DFT results

We ran RPBE ΔSCF on r2SCAN+rVV10 geometries on a surface Ti atom (bonded to 5 N, and to S of the adsorbate; 0.1 Å below the adsorbate-free surface's top heavy atom) beside intact adsorbed SO2 on clean TiN(100) slab (θ = 0.86 nm⁻²) (remark: its lab check passed, but had no case like this; its calibration, in a metal, may not carry over) and found that its core-level Ti 2p3/2 binding energy (from the Fermi level, calibrated to one measured line) is 454.76 eV.
We ran HSE06 ΔSCF on r2SCAN+rVV10 geometries on a surface Ti atom (bonded to 5 O, and to O of the adsorbate; 0.7 Å below the adsorbate-free surface's top heavy atom) beside intact adsorbed acetic acid on pristine anatase TiO2(101) (θ = 0.86 nm⁻²) (remark: its calibration, in a metal, may not carry over; less sure for a transition metal in a compound) and found that its core-level Ti 2p3/2 binding energy (from the vacuum level of the adsorbate-free surface, calibrated to one measured line) is 463.84 eV.
We ran RPBE ΔSCF on r2SCAN+rVV10 geometries on a surface Ti atom (bonded to 8 Si, and to Cl and W of the adsorbate; level with the adsorbate-free surface's top heavy atom; one of 2 alike) beside reacted WCl6 (split into Cl3W (on Si and Ti) and 3 × Cl (on Ti)) on clean C54-TiSi2(001) (θ = 0.64 nm⁻²) (remark: its lab check passed, but had no case like this; the thin slab distorts; the surface is metastable, as it has a lower form; its calibration, in a metal, may not carry over; other products may be lower) and found that its core-level Ti 2p3/2 binding energy (from the Fermi level, calibrated to one measured line) is 453.97 eV.
When a surface Ti atom (bonded to H and 9 Ti, and to 2 O and C of the adsorbate; 0.5 Å above the adsorbate-free surface's top heavy atom) beside reacted acetylacetone (enol) (split into C5H7O (on Ti), O (on Ti) and H (on Ti)) on clean Ti(0001) (θ = 0.84 nm⁻²) is calculated with PBEsol ΔSCF on r2SCAN+rVV10 geometries (remark: its lab check passed, but had no case like this; other products may be lower), the core-level Ti 2p3/2 binding energy (from the Fermi level, calibrated to one measured line) is 454.23 eV and the core-level Ti 2p3/2 binding-energy shift (relative to the substrate's own line) is 0.49 eV.